Calculated properties

## β-Si3N4(0001) with 6.0 NH2 and 6.0 NH per nm², N atom (in a molecule with no bond to the surface; bonded to 2 C and Hf; one of 3 alike) of intact adsorbed HfCp(NMe2)3, coverage 0.67 per nm²
PBEsol ΔSCF on r2SCAN+rVV10 geometries results
remark: its lab check passed, but had no case like this
N 1s BE (vs. E_vac of the adsorbate-free surface, one-point calibration to experiment): 402.37 eV
nitrogen 1s core-electron binding energy shift (ΔCEBE) from the same level in the substrate: 1.82 eV

## N vacancy near the interface of SiO2 deposited on the polar faces of Al0.25Ga0.75N, 3.2 Å into the Al0.25Ga0.75N from interface 2, the N face, (000-1), of Al0.25Ga0.75N against SiO2, at a site bonded to 2 Al + 2 Ga
HSE06 hybrid DFT results
remark: one site in one model
total spin magnetisation in charge state -1: 0.00 μ_B
shortest Al-Ga internuclear distance across the vacancy with the defect in charge state -1: 2.82 Å

## clean Co(0001) surface, surface Co atom (bonded to 9 Co, and to C and O of the adsorbate; level with the adsorbate-free surface's top heavy atom) beside intact adsorbed CF3COOH, coverage 1.19 per nm²
r2SCAN ΔSCF on r2SCAN+rVV10 geometries results
remark: its lab check passed, but had no case like this; about the mean of a spin-split line
cobalt 2p3/2 core-electron binding energy shift (ΔCEBE) from the same level in the substrate: 0.03 eV
initial-state component of the Co 2p3/2 binding energy shift with respect to the substrate line: -0.07 eV
Co 2p3/2 core-level shift from the substrate line (final-state part only): 0.10 eV

## amorphous In-Ga-Zn oxide (In:Ga:Zn = 2:3:1), O atom (bonded to 2 In and 1 Ga; 3.77 Å from the defect) at an O vacancy holding two H (charge +2; as one H on metal and a hydroxyl; the missing O was bonded to 2 In and 2 Ga; nearest metals Ga at 1.9 Å, Ga at 2.4 Å, In at 2.5 Å, In at 3.0 Å and In at 3.4 Å)
r2SCAN meta-GGA results
remark: not checked against measurements; a learned potential made the glass; without the cell's charged background, about 0.2 eV higher per unit of positive charge; with the core hole its sign may differ
ΔEB(O 1s, initial state) with respect to the pristine-film O average: 0.02 eV
initial-state chemical shift of the O 1s XPS binding energy from the same atom's defect-free value: 0.03 eV

## alpha-quartz SiO2 (P3221, No. 154), complex formed by substitutional magnesium on the silicon site and substitutional boron on the silicon site, charge -1, atom: B with 3 O at 1.36 to 1.38 Å, part of the defect
HSE06 ΔSCF on r2SCAN geometries results
remark: such values missed their lab check, which had only other elements
B 1s XPS chemical shift vs. B on the Si site (q = -1): 1.13 eV

## the gas-phase dissociative ionization e⁻ + BCl3(py) → BCl3⁺ + pyridine + 2 e⁻, py: pyridine
CCSD(T)//ωB97X-D3(BJ) results
remark: not checked against measurements
thermochemical threshold Eth(0 K): 12.72 eV

## H2O2_ads → 2 OH_ads on Mo(110) (initial acac coverage 2.3 nm⁻²), 1.75 nm² cell, acac: acetylacetonate
harmonic transition-state theory on r2SCAN+rVV10//rev-vdW-DF2 results
remark: the same calculation in rev-vdW-DF2 missed its lab check on clean surfaces' barriers; the layer rearranges into a lower form than its reference; the layer has a lower arrangement that the search missed; no saddle, as the path falls straight to the products; may be too fast, as any rise to the separated fragments isn't counted; a reactant or product has no intact minimum
log10 of the reverse rate constant in s⁻¹ at 300 °C, per site at unit coverages: -31.1

## aqueous cleavage of the Ge-Si bond of GeH-Si at a corner of a ten-atom cage cut from silicon and capped with H, as on a (111) face, with Si elsewhere (a cluster model of SiGe) by OH⁻, 3 further explicit waters, etchant at 1 mol/L, direct path with no adduct
LC-ωPBE-D3(BJ)/SMD//B3LYP-D4 results
remark: this method missed its lab check; ωB97M-V's barriers for Ge and SiGe are far above those from measured etch rates
common logarithm of the transition-state theory (TST) rate per bond per second in 1 molar etchant at 25 °C: -12.5